Calculated properties

When S_{C} (site 3 of 3) in TaNb5C6 (R32) (1/12 substitution) is calculated with LDA, the average DOS within approximately ±0.4 eV of the Fermi level is 0.474 states/eV per atom.
When a neutral Ni vacancy (site 2 of 4) in TaFe2Ni9 (P4/mmm) (48-atom cell) is calculated with GGA-PBEsol, the average DOS within approximately ±0.4 eV of the Fermi level is 0.747 states/eV per atom, the spin polarization near the Fermi level is -43.07 %, the net spin magnetic moment per cell is 37.68 μ_B and the max. atomic spin moment m_s is 3.049 μ_B.
When Y_{Ni}^× (site 2 of 4) in Y3Ni8Ag (Cm) (supercell of 36 atoms) is calculated with BEEF-vdW, the average DOS within approximately ±0.4 eV of the Fermi level is 0.766 states/eV per atom.
When La2Ni4GeP3 (P4mm) is calculated with r²SCAN, the average DOS within approximately ±0.4 eV of the Fermi level is 0.506 states/eV per atom.
When P_{Zr}^× (site 3 of 3) in Zr5P2Se4 (C2/m) (supercell of 33 atoms) is calculated with HISS, the average DOS within approximately ±0.4 eV of the Fermi level is 0.245 states/eV per atom.
We ran HSE06 on YCu2Al3 (P6/mmm) and found that its average DOS within approximately ±0.4 eV of the Fermi level is 0.225 states/eV per atom.
When Cd_{In} (4-fold site) in MgLa2Zn4In3 (C222) (1/9 substitution) is calculated with MS0, the average DOS within approximately ±0.4 eV of the Fermi level is 0.407 states/eV per atom.
We ran r²SCAN on Zn_{Al}^× in LaPd4ZnAl2 (R-3m) (supercell of 32 atoms) and found that its average DOS within approximately ±0.4 eV of the Fermi level is 0.436 states/eV per atom.
When NpSb (Fm-3m) is calculated with r²SCAN, the average DOS within approximately ±0.4 eV of the Fermi level is 1.698 states/eV per atom, the spin polarization near the Fermi level is 94.29 % and the max. atomic spin moment m_s is 3.737 μ_B. In the lab, it shows an ordered moment of 2.5 μB (NaCl type, for Np).
We ran HSE06 on Ag_{Fe} in FeB (Cmcm) (1/12 substitution) and found that its average DOS within approximately ±0.4 eV of the Fermi level is 0.205 states/eV per atom, its spin polarization near the Fermi level is -26.11 %, its net spin magnetic moment per cell is 31.82 μ_B and its max. atomic spin moment m_s is 3.109 μ_B.
When YPdAu4 (R3m) is calculated with HSE06, the average DOS within approximately ±0.4 eV of the Fermi level is 0.381 states/eV per atom.
When Mo_{Hf} (14-fold site) in Hf6CoP2 (P31m) (1/18 substitution) is calculated with r2SCAN+SOC, the average DOS within approximately ±0.4 eV of the Fermi level is 0.627 states/eV per atom.
We ran vdW-DF2 on Ba3Ag3Al2CdGe6 (F222) and found that its average DOS within approximately ±0.4 eV of the Fermi level is 0.277 states/eV per atom.
When V_{Cu}^× (site 3 of 3) in Ti4Cu3Al (P4mm) (supercell of 32 atoms) is calculated with GGA-PBEsol, the average DOS within approximately ±0.4 eV of the Fermi level is 0.610 states/eV per atom.
When V_{Ag}^× in FePd9Ag2 (P4/mmm) (supercell of 24 atoms) is calculated with r²SCAN, the average DOS within approximately ±0.4 eV of the Fermi level is 0.848 states/eV per atom, the spin polarization near the Fermi level is -24.78 %, the net spin magnetic moment per cell is 11.85 μ_B and the max. atomic spin moment m_s is 3.542 μ_B.
We ran GGA-PBEsol on V_{Y}^× (5-fold site) in Y8CTe3S3 (R-3m) (supercell of 30 atoms) and found that its average DOS within approximately ±0.4 eV of the Fermi level is 0.469 states/eV per atom.